## PHF4 (Pnma)
DFT-HSE06 results
theoretical least direct gap: 10.26 eV

## Mg2Be2Al2Te7 (C2)
DFT-HSE06 results
theoretical least direct gap: 3.01 eV

## Dy3GaO6 (Cmc21)
DFT-HSE06 results
remark: 4f levels left out
theoretical least direct gap: 5.47 eV

## Tl2AgGa3Al4S12 (P21)
DFT-HSE06 results
theoretical least direct gap: 3.75 eV

## defect chalcopyrite ZnIn2Te4
DFT-HSE06 results
theoretical least direct gap: 1.73 eV
expt.: smallest direct gap 1.87 eV (reflectivity)

## GeAsH (P3m1)
DFT-HSE06 results
theoretical least direct gap: 2.49 eV
theoretical band gap with spin-orbit coupling: 2.10 eV

## Mg2SnO4 (Pbam)
DFT-HSE06 results
theoretical least direct gap: 4.75 eV

## BiAsO4 (I4_1/amd)
DFT-HSE06 results
theoretical least direct gap: 4.92 eV

## monoclinic Y2MoO6
DFT-HSE06 results
theoretical least direct gap: 3.44 eV

## Zn2InNS2 (Cmc21)
DFT-HSE06 results
theoretical least direct gap: 2.30 eV
theoretical band gap with spin-orbit coupling: 2.30 eV

## AgGaSnSiP4 (Pc)
DFT-HSE06 results
theoretical least direct gap: 1.31 eV
theoretical band gap with spin-orbit coupling: 1.30 eV

## Li6Nb2O7 (P-1)
DFT-HSE06 results
theoretical least direct gap: 1.41 eV

## LiZnTaO4 (P4_322)
r2SCANh results
theoretical least direct gap: 4.98 eV
density: 6.85 g/cm³

## (As2)(S6)2(As4O6)2 (R-3m)
HSE06+D3 results
theoretical least direct gap: 2.87 eV
density: 2.57 g/cm³
energy above competing phases: 152 meV/atom

## YIn2Ga3O9 (P6_3cm)
DFT-HSE06 results
theoretical least direct gap: 3.79 eV
theoretical band gap with spin-orbit coupling: 3.72 eV

## Cs7CuPb8 (Pa-3)
DFT-HSE06 results
theoretical least direct gap: 0.96 eV
theoretical band gap with spin-orbit coupling: 0.72 eV